{"compound": "amorphous InGaZnO4", "system": "reaction Ga-O + H2 → Ga-H + H-O of one molecule with one Ga-O bond, at one 2.11 Å bond picked as typical, with the attacked Ga bonded to 5 O, and the leaving O to 1 Zn, 2 In and 1 Ga at angles of 98°, 110° and 139° to the bond", "method": "r²SCAN on r²SCAN+rVV10 geometries", "remark": "barely checked against measurements; a learned potential made the glass; other bonds change too; probably about 0.2 eV too low, to judge by coupled cluster on molecules; the search is unsure in glasses with a metal; reducing the cations instead may be far more favourable", "transition-state energy (relative to the free gas and the empty glass) [eV]": 2.30, "activation barrier (from the molecule's lowest state beside the bond) [eV]": 1.84}
{"compound": "CH3/Mo(321)", "method": "detailed balance with unit sticking on rev-vdW-DF2", "remark": "this method missed its lab check on binding energies", "log10 of the desorption rate constant in s⁻¹ (200 °C)": -13.0, "log10 of the desorption rate constant in s⁻¹ (300 °C)": -7.9, "log10 of the desorption rate constant in s⁻¹ (400 °C)": -4.4}
{"compound": "ZnO in the P63mc structure containing 8.8×10²⁰ niobium impurities per cubic centimeter on 2.08% of the zinc lattice positions", "system": "periodic array of neutral dopants, at the undoped r2SCAN lattice, site symmetry m, no spin-orbit coupling", "method": "r2SCAN", "remark": "not checked against measurements; another form is close in energy, and other methods may prefer it", "mean energy of the second-lowest majority-spin Nb d level in the conduction band (above the valence band edge) [eV]": 2.79, "bottom of the second-lowest majority-spin Nb d level in the conduction band (above the valence band edge) [eV]": 2.75, "top of the second-lowest majority-spin Nb d level in the conduction band (above the valence band edge) [eV]": 2.80, "filling of the second-lowest majority-spin Nb d level in the conduction band [%]": 5, "share on Nb of the second-lowest majority-spin Nb d level in the conduction band [%]": 75}
{"compound": "one molybdenum atom on free-standing graphene with a six-atom hole (one ring) whose 6 rim atoms each carry one fluorine atom", "method": "r²SCAN+rVV10", "remark": "this method missed its lab check; a lower state that displaces an atom of the sheet isn't counted", "binding energy (at its deepest site, against the free atom, positive if bound) [eV]": 0.64, "energy relative to bulk Mo (at its deepest site) [eV]": 5.35, "energy relative to an adatom on the pristine sheet (at its deepest site) [eV]": -0.34}
{"compound": "4H-structured LaAlO3", "system": "stress-free, space group P-62c", "method": "r²SCAN+rVV10", "remark": "not checked against measurements; the 4H hexagonal cell's phonons weren't tested", "mean bond length of La [Å]": 2.660, "effective coordination number of La": 10.7, "mean bond length of Al [Å]": 1.887, "effective coordination number of Al": 6}
{"compound": "5-atom Au cluster on the Ta(110) surface", "system": "lowest form found, unreacted with the surface", "method": "PBEsol", "remark": "the same calculation in r2SCAN+rVV10 missed its lab check", "binding energy per atom against isolated adatoms (positive if bound) [eV]": 0.02, "energy to detach one atom as an isolated adatom [eV]": 0.04, "energy per atom relative to the bulk metal [eV]": -0.87, "binding energy per atom against free atoms (positive if bound) [eV]": 4.60, "energy to split into adsorbed clusters of 3 and 2 atoms [eV]": 0.13}
{"compound": "2H-WSe2", "space_group": "P63/mmc", "system": "Zr on W's site, in the growth that favours it most, with chemical potentials relative to the elements of -2.88 eV for Zr and 0 eV for W", "method": "r²SCAN+rVV10 with HSE06 band edges", "remark": "a lower state may be missing; the defect may not keep this charge in a larger cell; not checked against measurements", "formation energy with Fermi level at valence band top (charge +1) [eV]": 1.88}
{"compound": "alpha-Al2O3", "space_group": "R-3c", "system": "interstitial C, charge +4, no free-carrier scattering, 1e20 defects/cm³", "method": "HSE06 (partly with r²SCAN force constants) + T-matrix and Boltzmann transport", "remark": "the same calculation in r2SCAN missed its lab check on dopants that give free carriers; the defect's scattering is probably a little low", "mean phonon-defect scattering rate from the force-constant change alone (2 THz) [ns⁻¹]": 1.5, "mean phonon-defect scattering rate from the force-constant change alone (3 THz) [ns⁻¹]": 7.2, "mean phonon-defect scattering rate from the force-constant change alone (4 THz) [ns⁻¹]": 27, "mean phonon-defect scattering rate from the force-constant change alone (6 THz) [ns⁻¹]": 280, "mean phonon-defect scattering rate from the force-constant change alone (8 THz) [ns⁻¹]": 290, "mean phonon-defect scattering rate from the force-constant change alone (12 THz) [ns⁻¹]": 310}
{"compound": "α-cristobalite SiO2(101) with 4.9 Cl per nm²", "system": "etch step (*O)3SiCl + HF(g) + H2O(g) → (*O)3SiF + HCl(g) + H2O(g) (HF replacing Cl, with H2O as the proton's relay), 1.63 nm² cell", "method": "rev-vdW-DF2//r²SCAN+rVV10", "remark": "r2SCAN+rVV10 missed its lab check on barriers; a higher saddle may lie on the way", "activation barrier (from the adsorbed state) [eV]": 0.78, "transition-state energy (relative to the separated reactants) [eV]": 0.04, "reverse barrier (from the adsorbed products) [eV]": 1.09}
{"compound": "Ta_4 cluster on the clean m-HfO2(-111) surface", "system": "unreacted with the surface", "method": "PBEsol", "remark": "the same calculation in r2SCAN+rVV10 missed its lab check", "energy of the heaped or upright form less the flat-lying form [eV]": 0.32}
{"compound": "bixbyite In2O3", "space_group": "Ia-3", "system": "Mg on In's site, charge +1, spin 1, on the In site with 6 O at a mean 2.19 Å, about C1 symmetry, nucleus: O with 1 Mg at 2.08 Å and 3 In at 2.19 to 2.32 Å, 3.39 Å from the atom with the most spin", "method": "PBEsol on HSE06 geometries", "remark": "a lower, rearranged state exists", "isotropic ¹⁷O hyperfine coupling a [MHz]": -11.2, "axial ¹⁷O hyperfine coupling b (A∥ = a + 2b) [MHz]": -20.9, "quadrupole coupling eQVzz/h of ¹⁷O [MHz]": -3.92, "net spin on the atom (in its Voronoi cell) [electrons]": 0.272}
{"compound": "Li–Cr pair (neutral atoms, isolated)", "system": "lowest electronic state found, relative to the separate atoms", "method": "scalar-relativistic ωB97M-V", "remark": "not checked against measurements", "interaction energy (2.2 Å apart) [eV]": -0.887}
{"compound": "NH3-aided aqueous reaction of water with the SiGe model cluster GeH2(SiH3)-SiH3 that breaks the Ge–Si bond", "system": "3 further explicit waters, etchant at 1 mol/L, direct path with no adduct", "method": "ωB97M-V/C-PCM//B3LYP-D4", "remark": "this method missed its lab check; the change with temperature is unreliable; ωB97M-V's barriers for Ge and SiGe are far above those from measured etch rates", "log10 of the Eyring rate per bond in s⁻¹ (80 °C, 1 mol/L of etchant)": -12.5}
{"compound": "splitting of chemisorbed CH3NH into adsorbed CH3N and a hydrogen adatom on Si-terminated Mo3Si(110)", "method": "r²SCAN+rVV10//rev-vdW-DF2", "remark": "the same calculation in rev-vdW-DF2 missed its lab check", "activation barrier from the adsorbed reactant [eV]": 1.46}
{"compound": "0.25 ML O(hcp)/Ru(0001)-(2×2)", "system": "O atom (in C5O5W; bonded to C; one of 3 alike) of reacted W(CO)6 (split into C5O5W (on Ru) and CO (on Ru)), coverage 0.99 per nm²", "method": "PBEsol ΔSCF on r²SCAN+rVV10 geometries", "remark": "its lab check passed, but had no case like this; other products may be lower", "core-level O 1s binding energy (from the Fermi level, calibrated to one measured line) [eV]": 532.41}
{"compound": "H-terminated Si(100)-(2×1) (one H per dimer atom)", "system": "surface Si atom (bonded to H and 2 Si, and to C of the adsorbate; 0.1 Å above the adsorbate-free surface's top heavy atom) beside reacted hexafluorobutadiene (split into C4F5 (on Si) and F (on Si)), coverage 0.85 per nm²", "method": "PBEsol ΔSCF on r²SCAN+rVV10 geometries", "remark": "its lab check passed, but had no case like this; other products may be lower", "core-level Si 2p3/2 binding energy (from the vacuum level of the adsorbate-free surface, calibrated to one measured line) [eV]": 104.52, "core-level Si 2p3/2 binding-energy shift (relative to the substrate's own line) [eV]": 0.53}
{"compound": "bond scission of adsorbed CH2CCH2 that gives CH2C* and CH2* on Si-terminated WSi2(112) with the tetragonal crystal structure", "method": "RPBE//rev-vdW-DF2", "remark": "the surface itself rearranges", "activation barrier from the adsorbed reactant [eV]": 0.88, "energy of the transition state relative to the gas-phase reactant [eV]": -0.39}
{"compound": "niobium phosphide (NbP)", "space_group": "I41md", "method": "RPBE on rescaled r²SCAN geometries", "bulk density of states at the Fermi level [states/(eV atom)]": 0.0509}
{"compound": "reaction 3 IrCp(CO)2(g) + 5 SiH3CH3(g) → Ir3Si5(s) + 3 CpH(g) + 5/2 C2H4(g) + 6 CO(g) + 17/2 H2(g)", "method": "r²SCAN+rVV10//rev-vdW-DF2", "remark": "this method missed its lab check, putting depositions too far uphill", "electronic reaction energy [eV]": 2.94, "reaction free energy with each gas at 1 bar (200 °C) [eV]": -4.81, "reaction free energy with each gas at 1 bar (300 °C) [eV]": -6.24, "reaction free energy with each gas at 1 bar (400 °C) [eV]": -7.66}
{"compound": "the gas-phase ion-pair formation e⁻ + TaHF4 → TaHF3⁺ + F⁻ + e⁻", "method": "r²SCAN-D4//ωB97X-D3(BJ)", "remark": "not checked against measurements", "thermochemical threshold energy at 0 K [eV]": 10.48}
{"compound": "wurtzite Zn0.67Mg0.33O with Al on 8.33% of the cation sites and compensating vacancies on 4.17% of the cation sites", "system": "stress-free, one quasi-random Zn26Mg16Al4O48 cell", "method": "r²SCAN+rVV10", "mean Born effective charge of O (perpendicular to c) [e]": -1.93, "mean Born effective charge of O (along c) [e]": -1.99}
{"compound": "free-standing (111) slab of polar orthorhombic (Pca21) ZrO2 with 5 cation layers", "system": "polar axis c, with 4 × (O replaced by NH) on each face per 46 Å² cell", "method": "r²SCAN+rVV10", "remark": "not checked against measurements", "mean bond length of N bound to 4 cations (inside the film) [Å]": 2.12, "mean Bader charge of N bound to 4 cations (inside the film) [e]": -1.66}
{"compound": "amorphous In-Ga-Zn oxide (In:Ga:Zn = 2:3:1)", "system": "O atom (bonded to 2 In and 1 Zn; 3.57 Å from the defect) at an O vacancy holding one H (charge +1; as H on metal; the missing O was bonded to 2 In and 1 Ga; nearest metals Ga at 1.7 Å, In at 2.1 Å, In at 3.3 Å, In at 3.5 Å and Ga at 3.6 Å)", "method": "r2SCAN", "remark": "not checked against measurements; a learned potential made the glass; without the cell's charged background, about 0.2 eV higher per unit of positive charge; with the core hole its sign may differ", "initial-state O 1s binding-energy shift (relative to its element's mean in the defect-free film) [eV]": -0.24, "initial-state O 1s binding-energy shift (relative to the same atom without the defect) [eV]": 0.04}
{"compound": "cubic Y2O3", "space_group": "Ia-3", "system": "Hf on Y's site, in its lowest form at each charge", "method": "r2SCAN", "remark": "its two charges lie on unlike sites or axes; not checked against measurements", "transition level above valence band (+1/0) [eV]": 4.39, "pressure coefficient of the transition level's height above the valence band (+1/0) [meV/GPa]": 18, "pressure coefficient of the transition level's depth below the conduction band (+1/0) [meV/GPa]": 9}